Computed values

crystal & symmetry & case & method & remark & result \\
\hline
gaseous TeI4 & - & name: tellurium tetraiodide & binary-encounter-Bethe (BEB) theory on G0W0 levels//ωB97X-D3(BJ) & this method missed its lab check & maximum total ionisation cross section by electron impact 28.5 Å² \\
InGaZnO$_4$ (amorphous, 6.9 surface OH per nm²) & - & N atom (in C10H31N5Ta; bonded to H, 2 C and Ta; donating an H bond to O) of reacted Ta(NMe2)5 (turned into C10H31N5Ta (with H from the slab, on Ga and O)), θ = 0.86 nm⁻² & r2SCAN ΔSCF on r2SCAN+rVV10 geometries & not checked against measurements; one small patch, and a learned potential made the glass; the surface is metastable, as it has a lower form; other products may be lower & nitrogen 1s core-level binding-energy shift relative to N bonded to 2 C and Ta in gaseous Ta[N(CH3)2]5, mean of 5 atoms of this kind 0.97 eV; initial-state part of the N 1s shift relative to N bonded to 2 C and Ta in gaseous Ta(NMe2)5, a mean over 5 such atoms 1.45 eV; ΔBE_FS(N 1s) vs. N bonded to 2 C and Ta in gas-phase Ta(N(CH3)2)5, averaged over 5 such atoms -0.48 eV \\
monoclinic HfO$_2$ & - & Si$_\text{Hf}$–Sn$_\text{Hf}$ center, charge -1, spin 1/2, about C1 symmetry, nucleus: O with 1 Si at 1.67 Å and 2 Hf at 2.35 to 2.45 Å, 2.86 Å from the atom with the most spin & HSE06 & this charge is never the stable one & atomic p spin population ρ$_p$ (PAW sphere) 0.021 electrons \\
2H-phase WSe$_2$ (P63/mmc) with 6.25% substitution of Cl for Se (dopant density 2.0×10²¹ cm⁻³) & - & bulk layered material, ordered neutral dopants, lattice constants fixed at pristine r2SCAN+rVV10 values, SOC neglected & TASK on r2SCAN+rVV10 geometries & the same calculation in HSE06 missed its lab check & calculated doping-induced band gap change between the host-like band edges -0.037 eV \\
gaseous CF2CFCF2 & - & name: pentafluoroallyl radical & binary-encounter-Bethe (BEB) theory on G0W0 levels//ωB97X-D3(BJ) & not checked against measurements & electron collisional ionisation rate coefficient in a Maxwellian plasma with kT_e = 2 eV 1.6e-16 m³/s; electron collisional ionisation rate coefficient in a Maxwellian plasma with kT_e = 3 eV 1.1e-15 m³/s; electron collisional ionisation rate coefficient in a Maxwellian plasma with kT_e = 5 eV 7.6e-15 m³/s; electron collisional ionisation rate coefficient in a Maxwellian plasma with kT_e = 10 eV 4.9e-14 m³/s \\
F at a subsurface interstitial site of the Al/Ni-terminated NiAl(110) surface & - & weakest-bound of 4 F_ads per cell (5.7 nm⁻²) taken to its lowest-energy site with depth between 2.15 and 4.3 Å, the rest remaining F_ads & rev-vdW-DF2 & metastable, as a structure with a displaced host atom lies over 1 eV lower & height of F relative to the top atomic plane of the clean surface -3.24 Å; shortest d(F–Al) 1.86 Å; shortest d(F–Ni) 2.03 Å; distance from F to its nearest F neighbor in the adlayer 5.18 Å; Bader charge on F -1.01 e \\
amorphous In-Ga mixed oxide with a molar In-to-Ga ratio of 3:1 & - & In atom (bonded to 6 O at 2.05 to 2.31 Å), quenched structure 7, no defects & LAK on r2SCAN geometries & such values missed their lab check, which had only other elements; a learned potential made the glass & ¹¹⁵In C_Q 259 MHz \\
H adatom on Ni-terminated δ-Ni$_2$Si(100) (b < a < c setting) with 15.3 Si nm⁻² preadsorbed & - & surface cell area 1.05 nm² & RPBE//rev-vdW-DF2 & the same calculation in rev-vdW-DF2 missed its lab check on clean surfaces & ΔE$_f$ (vs. H$_2$(g)) -0.31 eV; change in E$_{ads}$ with respect to the pristine surface (positive = less strongly bound) -0.13 eV \\
corundum (Al$_2$O$_3$) & - & Ge$_\text{Al}$–Hf$_\text{Al}$ center, charge -1, spin 1/2, about C3 symmetry, nucleus: Ge with 3 O at 2.01 Å, part of the defect and with the most spin & r2SCAN on HSE06 geometries & - & nuclear quadrupole coupling constant C$_Q$ of ⁷³Ge 144 MHz; N↑ − N↓ in the atom's Voronoi cell 0.441 electrons \\
amorphous mixed oxide of indium, gallium and zinc in the atomic proportions 1:3:6 & - & In atom (bonded to 5 O and 1 H; to 6 O without the defect; 2.10 Å from the defect) at an O vacancy holding two H (charge 0; as two H on metals; the missing O was bonded to 3 In and 1 Zn; nearest metals Zn at 2.3 Å, In at 2.3 Å, In at 2.4 Å, In at 2.5 Å and In at 3.0 Å) & r²SCAN & such values missed their lab check, which had only other elements; a learned potential made the glass & ¹¹⁵In C_Q -137 MHz; asymmetry η$_Q$ of the quadrupole coupling tensor 0.58 \\
amorphous mixed oxide of indium, gallium and zinc in the atomic proportions 5:1:6 & - & O atom (of a hydroxyl; neighbours Zn at 1.94 Å (which has 4 O), Zn at 1.95 Å (3 O); H at 0.976 Å; 0.98 Å from the defect) at interstitial H (charge -1; as a hydroxyl; nearest metals Zn at 2.5 Å, Zn at 2.6 Å, Ga at 2.6 Å, Zn at 2.7 Å and Zn at 3.0 Å) & LAK on r2SCAN geometries & such values missed their lab check; a learned potential made the glass; it may ionize in a larger cell; metals trap two of the electrons, and in HSE06 such forms are almost never as stable as charge +1; includes a lasting rearrangement of the glass & nuclear quadrupole coupling constant C_Q of ¹⁷O -5.64 MHz; asymmetry η$_Q$ of the quadrupole coupling tensor 0.66 \\
ferroelectric LiTaO3 & R3c & interstitial Fe & HSE06 & a lower state may be missing; a charge may not be stable; the carriers may be the host's own; this method missed its lab check & highest stable charge state 6 e \\
nitrogen vacancy near the Si$_3$N$_4$/GaN(1-100) interface & - & GaN side of interface 2, depth 1.6 Å, 4 Ga first neighbours & HSE06 & one site in one model; this method missed its lab check & E(+1/0) − E$_V$, with E$_V$ of GaN 2.90 eV; conduction band minimum of GaN minus the (+1/0) charge transition level 0.31 eV; (+1/0) charge transition level above the VBM of amorphous Si$_3$N$_4$ 1.89 eV; trap depth below the conduction band of amorphous Si$_3$N$_4$, +1/0 transition 2.55 eV; E(0/-1) − E$_V$, with E$_V$ of GaN 2.93 eV; conduction band minimum of GaN minus the (0/-1) charge transition level 0.28 eV \\
4H-SiC & P6$_3$mc & point defect Zn$_\text{Si}$, at a hexagonal (h) Si lattice site, total spin moment 3 μB in the +1 charge state and 2 μB in the 0 charge state & HISS & the spin is unsure; this method missed its lab check & (+1/0) defect level above the top of the valence band 0.41 eV; (+1/0) defect level below the bottom of the conduction band 3.27 eV \\
Si$_{0.5}$Ge$_{0.5}$(100)-p(2×2) buckled dimers + 6.5 H/nm² (adsorbed on the bare surface) & - & reaction H(g) → H(surface), 1.23 nm² surface cell & r2SCAN+rVV10 & this method missed its lab check on metals; one random arrangement of the alloy & average ΔE of reaction over the coverage range from zero to the present coverage -3.19 eV \\
diamond cubic Si & - & S$_\text{Si}$–N$_\text{i}$ center, charge 0, Cs symmetry, local vibrational mode: the 2nd highest of 3 & PBEsol at r2SCAN's lattice & may depend on the cell's size and k-points & ω$_{harm}$ 666 1/cm \\
hexagonal GaN & - & Ca$_\text{Ga}$–Cd$_\text{Ga}$ center, charge +1, spin 3/2, about C1 symmetry, nucleus: N with 2 Ga at 1.91 Å, 1 Cd at 2.16 Å and 1 Ca at 2.25 Å, 3.83 Å from the atom with the most spin & HSE06 & a state with opposed spins is lower; the ground state is unsure & isotropic hyperfine parameter A$_{iso}$ of ¹⁴N 6.99 MHz; nitrogen-14 anisotropic hyperfine parameter (A∥ − a)/2 10.6 MHz; e²Qq/h (¹⁴N) 4.29 MHz; asymmetry of the EFG tensor 0.50; N↑ − N↓ in the atom's Voronoi cell 0.704 electrons; net s-electron spin within the atom's projector augmented-wave sphere 0.017 electrons \\
the second transition state in the aqueous oxidation of the Ge-Ge bond of Ge(OH)F2-GeH3 (a cluster model of germanium) by peracetic acid & - & 3 further explicit waters, etchant at 1 mol/L, multistep oxidation; at this point: H transfer & ωB97M-V/SMD//B3LYP-D4 & - & intrinsic atomic orbital partial charge on the central germanium atom 0.95 e; q$_{IAO}$(leaving Ge) 0.83 e \\
unpassivated TiN(100) surface & - & reaction W(NtBu)2(NMe2)2 → W(NtBu)2(NMe2)* + NMe2* (dissociative adsorption), 1.16 nm² surface cell & r2SCAN+rVV10 & crowded by its periodic images & ZPE(TS) − ZPE(adsorbed state) -0.07 eV; ZPE correction to the transition state energy, referenced to the separated reactants -0.03 eV \\
θ-TaN(0001), with a full layer of NH in the places of the next N & - & reaction N-Ta(NtBu)(NEt2)2* + NH2 → N-Ta(NtBu)(NEt2)(NEtCHMe)* + NH3 (hydrogen abstraction by a radical; following N-H* + Ta(NtBu)(NEt2)3 → N-Ta(NtBu)(NEt2)2* + HNEt2; the grafted Ta is bonded to one N of the surface), 0.89 nm² surface cell & rev-vdW-DF2//r2SCAN+rVV10 & not checked against measurements; a structure isn't fully relaxed; its electronic state is in doubt & precursor-state adsorption energy before reaction (negative = bound) -0.38 eV; reaction energy from separated reactants to separated products -1.20 eV; reaction energy for the lowest-energy site found, between separated reactants and separated products -2.39 eV; energy of the adsorbed products relative to the separated reactants, before desorption -1.36 eV \\
transition state of the gas-phase ligand exchange TaH3Cp2 + SiH2Cl2 → TaH2Cp2Cl + SiH3Cl & - & reaction path with spin multiplicity 1 & ωB97X-D3(BJ) & - & r(Ta–H) for the bond being broken 2.31 Å; order of the breaking tantalum-hydrogen bond from Mayer analysis 0.18; r(Si–Cl) for the bond being broken 2.45 Å; order of the breaking silicon-chlorine bond from Mayer analysis 0.47; d(Ta–Cl) of the forming bond 2.78 Å; Mayer bond order (MBO) of the Ta–Cl bond being formed 0.49 \\
pristine GaAs (110) facet & - & surface Ga atom (bonded to 3 As, and to F of the adsorbate; 0.3 Å below the adsorbate-free surface's top heavy atom; one of 4 alike) beside reacted SF6 (split into F3S (with no bond to the surface) and 3 × F (on Ga)), θ = 0.74 nm⁻² & r2SCAN+rVV10 & other products may be lower & minimum bond distance r$_{min}$(Ga–As) 2.41 Å; maximum Ga–As bond length 2.54 Å; Ga–F bond length to the adsorbate 1.89 Å \\
amorphous In-Zn oxide (In:Zn = 1:1) & - & O atom (bonded to 2 In and 1 Zn; 3.98 Å from the defect) at an O vacancy with one H 2.2 Å away (charge -1; as H on metal; the missing O was bonded to 2 In and 1 Zn; the metals nearest to the vacant site are Zn at 1.7 Å, In at 1.7 Å, In at 1.9 Å, Zn at 3.1 Å and Zn at 3.5 Å) & LAK on r2SCAN geometries & such values missed their lab check; a learned potential made the glass; it may ionize in a larger cell; metals trap two of the electrons, and in HSE06 such forms are almost never as stable as charge +1 & nuclear quadrupole coupling constant C_Q of ¹⁷O 4.87 MHz \\
H at an interstitial site near the interface between the WS$_2$ monolayer and its amorphous HfO$_2$ overlayer & - & site in a-HfO$_2$ at 6.0 Å from interface no. 1, bound to 1 O in the +1 state and to 2 Hf in the -1 state & HSE06+D3(BJ) & one site in one model & net spin magnetic moment in charge state -1 0.00 μ_B; distance from the H atom to its nearest bonded neighbor, Hf, in the -1 charge state 1.931 Å; IAO partial charge on H (charge state -1) -0.27 e \\